Simulation summary

protonolysis channel of the gas-phase NbF5 + (CH3)3CNH2 reaction leading to Nb((CH3)3CNH)F4 + HF by PW6B95-D3(BJ)//ωB97X-D3(BJ) (remark: the same calculation in ωB97M-V missed its lab check on transition metals' reaction enthalpies) -> enthalpy of reaction at 298 K 42.6 kJ/mol
gas-phase reaction HfCp(NMe2)3 + H2O → Hf(NMe2)3(OH) + CpH by r²SCAN-D4//PBE0-D3(BJ) (remark: not checked against measurements) -> reaction enthalpy at 298 K 11.9 kJ/mol
the gas-phase reaction SiHMe(OEt)2 → SiHMe(OH)(OEt) + C2H4 by ωB97M(2)//PBE0-D3(BJ) (remark: not checked against measurements) -> reaction enthalpy at 298 K 57.5 kJ/mol
gas-phase protolysis Al(CH3CH(CH3)O)(CH3)2 + HCOOH → Al(CH3CH(CH3)O)(HCOO)(CH3) + CH4 by CCSD(T)//ωB97X-D3(BJ) -> enthalpy of reaction at 298 K -207.1 kJ/mol